HfC (space group Fm-3m), vacancy-mediated migration of Fe, substitutional on the Hf site, paired with a Hf vacancy, chemical potentials limited by the elemental phases or spontaneous vacancy formation, competing compounds neglected | PBEsol on r2SCAN geometries (remark: the same calculation in r2SCAN missed its lab check; a lower path may be missing; diffusion in real samples may be far faster) | Q with thermal equilibrium vacancies (Hf-rich limit) 11.28 eV | Q with thermal equilibrium vacancies (C-rich limit) 10.06 eV
Ta2C (space group P-3m1), vacancy-mediated migration of Mg, substitutional on the Ta site, paired with a Ta vacancy, chemical potentials limited by the elemental phases or spontaneous vacancy formation, competing compounds neglected | r2SCAN (remark: this method missed its lab check; diffusion in real samples may be far faster) | Q with thermal equilibrium vacancies (Ta-rich limit) 8.47 eV | Q with thermal equilibrium vacancies (C-rich limit) 7.37 eV
ScAl (space group Pm-3m), vacancy-mediated migration of Ga, Ga_Sc + V_Sc start, lowest-energy pair with Ga on the Al site, rich limits from the elemental phases or spontaneous vacancy formation, competing phases ignored | RPBE on r2SCAN geometries (remark: the same calculation in r2SCAN missed its lab check; the whole cell distorts, so it may depend on the cell's size; an upper bound; diffusion in real samples may be far faster) | Q with thermal equilibrium vacancies (Sc-rich limit) 1.88 eV | Q with thermal equilibrium vacancies (Al-rich limit) 1.02 eV
TaC (space group Fm-3m), vacancy-mediated migration of Cd, substitutional on the Ta site, paired with a Ta vacancy, chemical potentials limited by the elemental phases or spontaneous vacancy formation, competing compounds neglected | optB86b-vdW on r2SCAN geometries (remark: the same calculation in r2SCAN missed its lab check; an upper bound; diffusion in real samples may be far faster) | Q with thermal equilibrium vacancies (Ta-rich limit) 8.33 eV | Q with thermal equilibrium vacancies (C-rich limit) 7.73 eV
TiB2 (space group P6/mmm), vacancy-mediated migration of Ca, substitutional on the Ti site, paired with a Ti vacancy, chemical potentials limited by the elemental phases or spontaneous vacancy formation, competing compounds neglected | PBEsol on r2SCAN geometries (remark: the same calculation in r2SCAN missed its lab check; may not be converged with the cell's size; diffusion in real samples may be far faster) | Q with thermal equilibrium vacancies (Ti-rich limit) 11.80 eV | Q with thermal equilibrium vacancies (B-rich limit) 8.41 eV
Ta2N (space group P-31m), Zn migration by the vacancy mechanism, on Ta's site, paired with a vacancy of Ta, rich limits set by the pure elements or spontaneous vacancies, ignoring other compounds | RPBE on r2SCAN geometries (remark: the same calculation in r2SCAN missed its lab check; diffusion in real samples may be far faster) | Q with thermal equilibrium vacancies (Ta-rich limit) 5.42 eV | Q with thermal equilibrium vacancies (N-rich limit) 4.25 eV
Pd2Si (space group P-62m), vacancy-mediated migration of Cr, substitutional on the Pd site, paired with a Pd vacancy, chemical potentials limited by the elemental phases or spontaneous vacancy formation, competing compounds neglected | PBEsol on r2SCAN geometries (remark: the same calculation in r2SCAN missed its lab check; diffusion in real samples may be far faster) | Q with thermal equilibrium vacancies (Pd-rich limit) 2.97 eV | Q with thermal equilibrium vacancies (Si-rich limit) 1.82 eV
Mo2C (space group Pbcn), vacancy-mediated migration of Zn, on the Mo site, paired with a V_Mo, axes a < c < b, rich limits from the pure elements or spontaneous vacancy formation, competing phases ignored | RPBE on r2SCAN geometries (remark: the same calculation in r2SCAN missed its lab check; diffusion in real samples may be far faster) | Q with thermal equilibrium vacancies (Mo-rich limit) 4.99 eV | Q with thermal equilibrium vacancies (C-rich limit) 4.71 eV
Ni2Al3 (space group P-3m1), vacancy-mediated migration of Ge, substitutional on the Al site, paired with an Al vacancy, chemical potentials limited by the elemental phases or spontaneous vacancy formation, competing compounds neglected | r2SCAN (remark: this method missed its lab check; an upper bound; diffusion in real samples may be far faster) | Q with thermal equilibrium vacancies (Ni-rich limit) 2.85 eV | Q with thermal equilibrium vacancies (Al-rich limit) 3.91 eV
TiSi (space group Pnma), vacancy-mediated migration of Nb, Ti-site substitution plus Ti vacancy, b < c < a cell convention, element-rich limits at the elemental phases or spontaneous vacancy onset, ignoring other compounds | PBEsol on r2SCAN geometries (remark: the same calculation in r2SCAN missed its lab check; diffusion in real samples may be far faster) | Q with thermal equilibrium vacancies (Ti-rich limit) 7.22 eV | Q with thermal equilibrium vacancies (Si-rich limit) 5.51 eV
Mo3Al (space group Pm-3n), Mo migration by the vacancy mechanism, self-diffusion, rich limits set by the pure elements or spontaneous vacancies, ignoring other compounds | RPBE on r2SCAN geometries (remark: the same calculation in r2SCAN missed its lab check; an upper bound; diffusion in real samples may be far faster) | Q with thermal equilibrium vacancies (Mo-rich limit) 6.30 eV | Q with thermal equilibrium vacancies (Al-rich limit) 6.00 eV
Ag (space group Fm-3m), Li migration by the vacancy mechanism, on Ag's site, paired with a vacancy of Ag | PBEsol on r2SCAN geometries (remark: the same calculation in r2SCAN missed its lab check on differences between solutes) | activation energy for diffusion including vacancy formation, thermal equilibrium vacancies 1.68 eV | diffusion activation energy at constant vacancy concentration 0.69 eV
OsAl (space group Pm-3m), Mo migration by the vacancy mechanism, starting from Mo on Os's site and a vacancy of Os, whose lowest pair has Mo moved to Al's site, rich limits set by the pure elements or spontaneous vacancies, ignoring other compounds | PBEsol on r2SCAN geometries (remark: the same calculation in r2SCAN missed its lab check; an upper bound; diffusion in real samples may be far faster) | Q with thermal equilibrium vacancies (Os-rich limit) 4.17 eV | Q with thermal equilibrium vacancies (Al-rich limit) 3.47 eV
Ti2AlC (space group P63/mmc), vacancy-mediated migration of Sn, substituting for Al, as a complex with a vacant Al site | RPBE on r2SCAN geometries (remark: the same calculation in r2SCAN missed its lab check; diffusion in real samples may be far faster) | activation energy of diffusion with equilibrium vacancies, referenced to bulk Al 3.44 eV
WC (space group P-6m2), vacancy-mediated migration of Au, substitutional on the C site, paired with a C vacancy, chemical potentials limited by the elemental phases or spontaneous vacancy formation, competing compounds neglected | r2SCAN (remark: this method missed its lab check; an upper bound; diffusion in real samples may be far faster) | Q with thermal equilibrium vacancies (W-rich limit) 5.47 eV | Q with thermal equilibrium vacancies (C-rich limit) 5.94 eV
VN (space group P-6m2), vacancy-mediated migration of Hf, substitutional on the V site, paired with a V vacancy, chemical potentials limited by the elemental phases or spontaneous vacancy formation, competing compounds neglected | PBEsol on r2SCAN geometries (remark: the same calculation in r2SCAN missed its lab check; a structure wasn't relaxed in its final electronic state; diffusion in real samples may be far faster) | Q with thermal equilibrium vacancies (V-rich limit) 6.87 eV | Q with thermal equilibrium vacancies (N-rich limit) 4.11 eV
Ta2AlC (space group P63/mmc), vacancy-mediated migration of Zr, starting from an Zr_Al–V_Al pair, whose minimum-energy arrangement puts Zr on the Ta sublattice | r2SCAN (remark: this method missed its lab check; diffusion in real samples may be far faster) | activation energy of diffusion with equilibrium vacancies, referenced to bulk Al 4.12 eV
TiC (space group Fm-3m), Be migration by the vacancy mechanism, on Ti's site, paired with a vacancy of Ti, rich limits set by the pure elements or spontaneous vacancies, ignoring other compounds | PBEsol on r2SCAN geometries (remark: the same calculation in r2SCAN missed its lab check; a lower path may be missing; may be too low, as another hop didn't converge; diffusion in real samples may be far faster) | Q with thermal equilibrium vacancies (Ti-rich limit) 8.25 eV | Q with thermal equilibrium vacancies (C-rich limit) 7.58 eV
Ru (space group P63/mmc), Rh migration by the vacancy mechanism, on Ru's site, paired with a vacancy of Ru | optB86b-vdW on r2SCAN geometries (remark: the same calculation in r2SCAN missed its lab check on differences between solutes) | activation energy for diffusion including vacancy formation, thermal equilibrium vacancies 5.12 eV | diffusion activation energy at constant vacancy concentration 2.19 eV
NiSi (space group Pnma), Sb migration by the vacancy mechanism, on Si's site, paired with a vacancy of Si, axes b < a < c, rich limits set by the pure elements or spontaneous vacancies, ignoring other compounds | PBEsol on r2SCAN geometries (remark: the same calculation in r2SCAN missed its lab check; an upper bound; diffusion in real samples may be far faster) | Q with thermal equilibrium vacancies (Ni-rich limit) 2.00 eV | Q with thermal equilibrium vacancies (Si-rich limit) 3.18 eV
RuTi (space group Pm-3m), Zr migration by the vacancy mechanism, on Ti's site, paired with a vacancy of Ti, rich limits set by the pure elements or spontaneous vacancies, ignoring other compounds | PBEsol on r2SCAN geometries (remark: the same calculation in r2SCAN missed its lab check; an upper bound; diffusion in real samples may be far faster) | Q with thermal equilibrium vacancies (Ru-rich limit) 4.64 eV | Q with thermal equilibrium vacancies (Ti-rich limit) 6.15 eV
HfN (space group Fm-3m), vacancy-mediated migration of Y, substitutional on the Hf site, paired with a Hf vacancy, chemical potentials limited by the elemental phases or spontaneous vacancy formation, competing compounds neglected | PBEsol on r2SCAN geometries (remark: the same calculation in r2SCAN missed its lab check; diffusion in real samples may be far faster) | Q with thermal equilibrium vacancies (Hf-rich limit) 6.70 eV | Q with thermal equilibrium vacancies (N-rich limit) 4.80 eV
MoC (space group P-6m2), vacancy-mediated migration of Ir, substitutional on the Mo site, paired with a Mo vacancy, chemical potentials limited by the elemental phases or spontaneous vacancy formation, competing compounds neglected | RPBE on r2SCAN geometries (remark: the same calculation in r2SCAN missed its lab check; diffusion in real samples may be far faster) | Q with thermal equilibrium vacancies (Mo-rich limit) 8.47 eV | Q with thermal equilibrium vacancies (C-rich limit) 8.10 eV